First-principles data

[PET-OMAD-S (machine-learned potential)] Au2Ag7Ga2 in C2/m, #12, (110) face, 13.9-Å-thick slab: surface energy γ = 0.90 J m⁻²
[SCAN] Mg4CdTe5 in R3m, #160, (11-20) face, 9.1-Å-thick slab (remark: doubtful: it includes the strain energy of another functional's geometry): surface energy γ = 0.36 J m⁻²
[EAM (force field)] CoPt3Ni3 in R3m, (11-20) surface, 6.6 Å film: surface energy γ = 2.38 J m⁻²
[MACE-MPA-0 (machine-learned potential)] PdAuSn in I4mm, (110) surface, 7.5 Å film: surface energy γ = 0.46 J m⁻²
[rev-vdW-DF2] Ba2SrCa in R3m, #160, (11-20) face, 8.3-Å-thick slab (remark: doubtful: it includes the strain energy of another functional's geometry): surface energy γ = 0.41 J m⁻²
[HSE06] Ga5NPAs3 in Cm, (010) surface, 7.6 Å film: surface energy γ = 0.58 J m⁻²
[vdW-DF3-opt2] YAu2 in I4/mmm, #139, (001) face, 8.9-Å-thick slab: surface energy γ = 1.45 J m⁻²
[r2SCAN] WPt2 in Cmcm, #63, (001) face, 9.0-Å-thick slab: surface energy γ = 2.14 J m⁻²
[BEEF-vdW] BaIrNiZn in R3m, #160, (11-20) face, 6.4-Å-thick slab (remark: doubtful: it includes the strain energy of another functional's geometry): surface energy γ = 0.92 J m⁻²
[r2SCAN+rVV10+SOC] Zn5SSe3Te in R3m, #160, (11-20) face, 4.0-Å-thick slab (remark: doubtful: it includes the strain energy of another functional's geometry): surface energy γ = 0.40 J m⁻²
[LDA] Ge5S2Se2Te in R3m, #160, (11-20) face, 3.9-Å-thick slab (remark: doubtful: it includes the strain energy of another functional's geometry): surface energy γ = 0.37 J m⁻²
[MACE-MPA-0 (machine-learned potential)] ErFe2Si2 in I4/mmm, #139, (100) face, 5.8-Å-thick slab: surface energy γ = 2.10 J m⁻²